DFT results

| crystal | system | method | remark | shortest Ti-Si bond distance [Å] | max. Ti-Si bond distance [Å] | shortest Ti–F bond length to the adsorbate [Å] | longest surface–adsorbate Ti–F bond [Å] |
|---|---|---|---|---|---|---|---|
| bare C54-TiSi2(001) | surface Ti atom (bonded to 6 Si, and to 2 F of the adsorbate; level with the adsorbate-free surface's top heavy atom) beside intact adsorbed MoF6, coverage 0.64 per nm² | r2SCAN+rVV10 | the thin slab distorts; the surface is metastable, as it has a lower form; partly dissociated, with a bond stretched by over 18%; at best metastable, as a reacted form is lower; a bond of the surface opens | 2.58 | 2.89 | 1.98 | 2.03 |